First-principles data

We ran r2SCAN meta-GGA on polar o-Hf<sub>0.5</sub>Zr<sub>0.5</sub>O<sub>2</sub> with 6.25% of the cations replaced by Sn ((111) film at -2% biaxial strain, one quasi-random Hf15Zr15Sn2O64 cell) (remark: not checked against measurements) and found that its calculated band gap (counting any defect levels) is 4.4 eV.